First-principles data

Gd4Rh9Si5 (R-3m) was studied in PBE+U, where its highest spin magnetic moment among all atomic sites equals 6.930 μ_B.